First-principles data

Cs2NaErF6 double perovskite
functional: HSE06
optical permittivity ε_opt: 2.18
refractive index (RI): 1.48
Δn: 0.000
below-bandgap Fresnel reflectance: 0.037
electronic polarizability: 12.2 Å³ per formula unit

catamarcaite Cu6GeWS8
functional: r²SCAN
optical permittivity ε_opt: 7.17
ionic contribution to the dielectric constant: 0.86
refractive index (RI): 2.68
Δn: 0.003
below-bandgap Fresnel reflectance: 0.208
electronic polarizability: 48.5 Å³ per formula unit

Sr2FeNbO6 (P21/c)
functional: HSE06
optical permittivity ε_opt: 4.76
refractive index (RI): 2.18
Δn: 0.009
below-bandgap Fresnel reflectance: 0.138
electronic polarizability: 16.6 Å³ per formula unit

wurtsalt ZnZrN2 (P3m1)
functional: HSE06
optical permittivity ε_opt: 7.20
refractive index (RI): 2.68
Δn: 0.275
below-bandgap Fresnel reflectance: 0.209
electronic polarizability: 7.90 Å³ per formula unit

Ag2NiFeF7 (Imma)
functional: r²SCAN+U and HSE06
optical permittivity ε_opt: 2.70
ionic contribution to the dielectric constant: 5.50
refractive index (RI): 1.64
Δn: 0.029
below-bandgap Fresnel reflectance: 0.059
electronic polarizability: 12.5 Å³ per formula unit

Ag2FeF5 (Immm)
functional: HSE06
optical permittivity ε_opt: 2.82
refractive index (RI): 1.68
Δn: 0.026
below-bandgap Fresnel reflectance: 0.064
electronic polarizability: 9.92 Å³ per formula unit

Mg2TiO4 (P4122)
functional: r²SCAN
optical permittivity ε_opt: 3.79
ionic contribution to the dielectric constant: 11.1
refractive index (RI): 1.95
Δn: 0.027
below-bandgap Fresnel reflectance: 0.103
electronic polarizability: 8.62 Å³ per formula unit
experiment: Mg2TiO4 (cubic, Fd-3m): refractive index 1.959 (at 589 nm)

LiGa(NH2)4 (P21)
functional: HSE06
optical permittivity ε_opt: 2.59
refractive index (RI): 1.61
Δn: 0.027
below-bandgap Fresnel reflectance: 0.054
electronic polarizability: 9.79 Å³ per formula unit

ZnAl2GeN4 (I-42m)
functional: r²SCAN
optical permittivity ε_opt: 4.86
ionic contribution to the dielectric constant: 3.97
refractive index (RI): 2.20
Δn: 0.003
below-bandgap Fresnel reflectance: 0.141
electronic polarizability: 11.7 Å³ per formula unit

ZnTeO4 (Pnc2)
functional: HSE06
optical permittivity ε_opt: 4.13
refractive index (RI): 2.03
Δn: 0.053
below-bandgap Fresnel reflectance: 0.116
electronic polarizability: 8.07 Å³ per formula unit

AgV2O6 (P-1)
functional: r²SCAN and HSE06
optical permittivity ε_opt: 6.88
ionic contribution to the dielectric constant: 12.6
refractive index (RI): 2.62
Δn: 0.627
below-bandgap Fresnel reflectance: 0.201
electronic polarizability: 16.5 Å³ per formula unit

Ag2CoAlF7 (P-1)
functional: r²SCAN+U and HSE06
optical permittivity ε_opt: 2.41
refractive index (RI): 1.55
Δn: 0.007
below-bandgap Fresnel reflectance: 0.047
electronic polarizability: 10.6 Å³ per formula unit
max. polar LO freq.: 681 cm⁻¹